First-principles data

We ran PBE0-D3(BJ) on the gas-phase reaction Pd(nacnac)2 → Pd(nacnac) + nacnac (nacnac: N,N'-dimethyl-2,4-pentanediiminato) and found that its d$_{reactant}$(Pd-N), leaving ligand is 2.040 angstrom, its total Wiberg-Mayer bond order to the leaving ligand is 0.86, its q$_{Bader}$(LG), reactant (LG = leaving group) is -0.40 e and its D$_e$ to unrelaxed fragments is 377 kJ mol⁻¹.